cerium gold silicide CeAu6Si2 (P4/mmm); PBEsol+SOC; largest atomic spin magnetic moment: 0.551 μB; maximum absolute local orbital moment: 0.512 μB
Ta-V-Pd compound Ta2VPd9 (P4/mmm); DFT (r2SCAN) (remark: doubtful); largest atomic spin magnetic moment: 2.385 μB
NiSeO4 (Cmcm); r2SCAN+rVV10 (remark: not the ground state); largest atomic spin magnetic moment: 1.705 μB
iron nickel fluoride FeNiF6 (R-3), under 8 GPa; hybrid DFT (HSE06) (remark: doubtful: the cells may be in different spin or electronic states, so their differences needn't come from the stated change); largest atomic spin magnetic moment: 4.291 μB
cesium ruthenium fluoride Cs2RuF6 (Fm-3m); LAK; largest atomic spin magnetic moment: 1.601 μB
chromium palladium telluride Cr2PdTe6 (P-31m), under uniaxial strain of +1% in the [11-20] direction, other dimensions fixed; hybrid DFT (HSE06); largest atomic spin magnetic moment: 3.173 μB
iron nickel gold nitride FeNi5Au2N2 (I4/mmm); hybrid DFT (HSE06); largest atomic spin magnetic moment: 3.252 μB
YbFe2O4 (C2/m); AK13 (remark: 4f moments left out); largest atomic spin magnetic moment: 3.937 μB
barium osmium fluoride BaOsF6 (R-3m); DFT (LDA); largest atomic spin magnetic moment: 1.534 μB
thallium molybdenum sulfide Tl4MoS4 (P-43m); HSEsol (remark: doubtful); largest atomic spin magnetic moment: 1.440 μB
tantalum manganese selenide TaMnSe5 (P21/m), ε_[010] = +1.5%, uniaxial; HSE12s (remark: not the ground state); largest atomic spin magnetic moment: 4.272 μB
lanthanum chromium oxide LaCrO4 (I41/a), ferromagnetic order; hybrid DFT (HSE06); largest atomic spin magnetic moment: 0.995 μB